Computed values

Q: What does HSE06 give for interstitial Sc in diamond cubic Si (Fd-3m) (charge +2, spin 1/2, about C3v symmetry, nucleus: Si with 4 Si at 2.33 to 2.35 Å, 4.82 Å from the atom with the most spin) (remark: the isotropic part lacks core polarization)?
A: The principal ²⁹Si hyperfine value (smallest in size) is -19.0 MHz, the principal ²⁹Si hyperfine value (middle in size) is -19.1 MHz and the principal ²⁹Si hyperfine value (largest in size) is -19.1 MHz.